At the r²SCAN level, Mo6B3C (space group Amm2) (-0.5% biaxial strain in the (001) plane) (remark: doubtful: two programs disagree under PBEsol) shows a d_min(C–first shell) of 2.058 Å.